Simulation summary

- SrCo2Ga3 in Cmcm, Co_i^{×}, 24-atom cell: r2SCAN electronic DOS in a window of about ±0.4 eV centered on the Fermi energy 0.573 states/eV per atom, degree of spin polarisation around EF -25.75 %, net spin magnetisation per cell 8.986 μ_B, largest single-site spin moment (m_max) 1.796 μ_B
- Sc4CSeS2 in I4/mmm: r2SCAN D_calc 4.025 g/cm³, average nearest-neighbor distance 2.441 Å, a 5.174 Å, cell parameter along the c axis 10.32 Å, average nearest-neighbor distance around S (CN = 6) 2.603 Å, average nearest-neighbor distance around Se (CN = 6) 2.710 Å
- MgLa3O in Pm-3m, Mg_La^{×}, 40-atom cell, from the pure elements: PET-OMAD-S (machine-learned potential) formation enthalpy 0.54 eV
- CsKCd2Sb2 in P-3m1, Sb_Cd^{×}, 24-atom cell, from the pure elements: PBEsol formation enthalpy 0.85 eV
- Cs3BAs2 in C2/c: PBEsol formation enthalpy -0.36 eV per atom
- YFeIrSi2 in I-4m2, Co_Fe, 1 in 5: PBEsol substitutional energy -0.33 eV
- Al5PAsSb3 in Imm2, (010) facet, 4.2 Å film: r2SCAN specific surface energy 0.58 J m⁻²
- ZnMoN2 in P63/mmc, (11-20) surface, 5.8 Å film: HSE06 VBM depth below vacuum 4.24 eV